RhP3 (Im-3), neutral Ar interstitial, 32-atom cell, Rh-rich by MACE-MPA-0 (machine-learned potential) => formation energy 1.0 eV
Ti4AuGaC2 (P-6m2), neutral Ti vacancy (site 2 of 2), 32-atom cell, from the pure elements by r2SCAN+SOC (remark: doubtful: it includes the strain energy of another functional's geometry) => formation energy 4.6 eV
CsAlC2O6 (R-3), neutral Ar interstitial, 40-atom cell, from the pure elements by DFT (LDA) (remark: doubtful: it includes the strain energy of another functional's geometry) => formation energy 0.9 eV
AlIn2PAs2 (P1), neutral vacancy on the In sublattice (site 4 of 4), 24-atom supercell, referenced to the pure elements by MACE-MPA-0 (machine-learned potential) => formation energy 2.7 eV
gold tin telluride (AuSn3Te4) (R3m), neutral antisite Te on the Au sublattice, 32-atom supercell, referenced to the pure elements by DFT (r2SCAN) => formation energy 0.6 eV
lead tin sulfide (PbSnS2) (P3m1), neutral H interstitial, 36-atom supercell, referenced to the pure elements by r2SCAN+rVV10 => formation energy 1.2 eV
intermetallic Ti2Rh9Zn (P4/mmm), neutral vacancy on the Zn sublattice, 48-atom supercell, referenced to the pure elements by PET-MAD-S 1.6 (machine-learned potential) => formation energy 2.9 eV
GaZnCuY3Mg3 (P3), neutral antisite Ga on the Y sublattice, 27-atom supercell, referenced to the pure elements by DFT (LDA) (remark: doubtful: it includes the strain energy of another functional's geometry) => formation energy 1.7 eV